Formula	Space group	System	Theory	Remark	Result
Pd4Cu3	C2/m	(401) surface	r2SCAN	perhaps lowered by a distortion	surface energy 1.54 J/m2
manganese tungstate (MnWO4)	P2/c	-	r2SCAN+rVV10	-	net moment 0.00 μB/atom
chalcopyrite copper aluminum diselenide	I-42d	-	HSE06	-	complexity factor of the holes in HSE06 0.9; hole mass in HSE06, in the lightest direction 0.62 mₑ; hole mass in HSE06, in the heaviest direction 0.98 mₑ; least vertical distance from the holes' band to the next, near its edge, in HSE06 0.11 eV; assured complexity factor of the holes in HSE06 0.9; assured density-of-states mass of the holes in HSE06 0.76 mₑ
Sr2SiSe4	Ama2	-	r2SCAN+rVV10	-	density 4.35 g/cm³; energy above competing phases 10 meV/atom; cohesive energy 4.39 eV/atom
V2Ti2AlN3	P6_3/mmc	Va_N^{0}, N-rich	r2SCAN	-	defect formation energy 3.02 eV
WNbO5(2-10) slab	P-1	-	r2SCAN+U	-	surface energy 1.08 J/m2
GaGd3O	Pm-3m	-	r2SCAN+rVV10	-	energy of formation -1.52 eV/atom
Bi7In8GaO24	P1	-	r2SCANh	-	energy of formation -1.53 eV/atom
Co7Mn	Im-3m	-	r2SCAN	-	shear modulus 108 GPa; Young's modulus 273 GPa
enargite-type copper selenophosphate	-	-	r2SCAN+rVV10	-	shear modulus 31 GPa; Young's modulus 83 GPa
MoTeSe	P-3m1	-	rev-vdW-DF2	-	density 7.32 g/cm³; energy above competing phases 27 meV/atom
ZrSc8N6	R-3	-	r2SCAN	-	density 4.16 g/cm³; energy above competing phases 30 meV/atom; cohesive energy 6.18 eV/atom; states at Fermi level 0.33 per eV per atom
TiBi7Sb24Se48	Cm	-	r2SCAN+rVV10	the magnetic order is undecided	largest atomic moment 0.85 μB; magnetisation 0.01 T; lead of parallel spins over the best other order 0.0 meV per magnetic atom
wurtzite cadmium telluride(21-30) slab	-	-	r2SCAN+rVV10	-	surface energy 0.34 J/m2
TiZr2N2	C2/m	S_i	r2SCAN	with one N atom pushed out of its site, with the framework broken	binding energy of one added S atom 0.76 eV
HgMg2Se3	Cc	-	HSE06	-	calculated band gap 2.16 eV